| compound | symmetry | system | method | result |
|---|---|---|---|---|
| ordered Ge0.5Si2.5N4 | Pm | neutral Ge-on-Si antisite defect (site 3 of 5), supercell of 28 atoms | PBEsol | mean outward shift of the defect site's first shell of neighbours 0.071 Å; largest shift of a host atom 0.080 Å |
| Al2 In1 N2 P1(11-20) slab | P3m1 | 6.9 Å thick layer | AM05 | electron affinity 4.2 eV |